At the r2SCAN level, interstitial N in HfZrO4 (Cmmm) (remark: the spin is unsure; a lower state may be missing) shows a m_loc(N), q = +2, PAW-sphere projection of 0.48 μB, a m_loc(N), q = +1, PAW-sphere projection of 0.85 μB and a m_loc(N), q = 0, PAW-sphere projection of 0.47 μB.
According to r2SCAN, a N substitutional on O (N_O) in cubic cerium(IV) oxide (remark: this charge state isn't settled) has a m_loc(N), q = +4, PAW-sphere projection of 0.37 μB and a m_loc(N), q = +2, PAW-sphere projection of 0.46 μB.
According to r2SCAN, a N substitutional on O (N_O) in magnesia (remark: the spin is unsure) has a m_loc(N), q = 0, PAW-sphere projection of 0.51 μB.
At the r2SCAN level, interstitial N in ZnInGaO4 (R3m) (remark: the spin is unsure; a lower state may be missing) shows a m_loc(N), q = 0, PAW-sphere projection of 0.49 μB.